DFT results

ordered InSb0.25As0.75 [P-43m, cubic], point defect Al(i)
functional: a hydrogen-like model (on r2SCAN+rVV10's band mass)
remark: a hydrogen-like estimate
donor CTL below the CB minimum: 0.00 eV
trap depth of the deepest defect level, relative to the nearest band edge: 0.03 eV

Ba4SbAsO [I4mm, tetragonal], (001)-oriented surface
functional: r2SCAN+rVV10
surface energy γ: 0.5 J m-2

Sc2Ge [Pnma, orthorhombic]
functional: DFT-r2SCAN
mean E_vac for a set of vacancies: 1.51 eV

GdTiSbO6 [Pna21]
functional: DFT-r2SCAN
calculated band gap: 3.2 eV